Within DD-RSH-CAM, a sulfur vacancy defect in tetragonal K$_5$AgO$_2$S (space group P4/mmm) (remark: further charges may be stable) is found to have an E(2+/+) - E$_{VBM}$ of 2.63 eV, an E$_{CBM}$ - E(2+/+) of 2.07 eV, an E(+/0) - E$_{VBM}$ of 3.59 eV and an E$_{CBM}$ - E(+/0) of 1.11 eV.